DFT results

Pd on Zr's site in monoclinic ZrO2 (P21/c) (charge -3, spin 1/2, about C1 symmetry, nucleus: Zr with 7 O at 2.06 to 2.32 Å, 2.93 Å from the atom with the most spin) was studied in HSE (remark: hardly checked against measurements for such a metal; the isotropic part is numerically unsure by about 3 MHz; the isotropic part lacks core polarization), where its smallest-magnitude principal value of the ⁹¹Zr hyperfine tensor equals 1.96 MHz, its ⁹¹Zr hyperfine interaction tensor eigenvalue of second-largest magnitude equals 2.61 MHz and its largest-magnitude principal value of the ⁹¹Zr hyperfine tensor equals 2.76 MHz.